Formula & System & Method & Remark & Ionization energy [eV] \\
\hline
W$_3$MoS$_2$Se$_6$ & two-dimensional crystal & r2SCAN+rVV10 & doubtful & 5.69 \\